Computed values

| formula | system | theory | remark | shortest I_ads–Hf_surf bond distance [angstrom] | shortest Si_ads–O_surf bond distance [angstrom] | largest change in I-Si bond length on adsorption [angstrom] |
|---|---|---|---|---|---|---|
| SiI4 adsorbed on hydroxylated monoclinic HfO2(-111), with 2.3 terminal OH and 2.3 bridging OH per nm² | coverage 0.76 per nm², intact | r2SCAN+rVV10 | partly dissociated, with a bond stretched by over 18%; at best metastable, as a reacted form is lower in r2SCAN+rVV10 | 3.10 | 1.69 | 0.491 |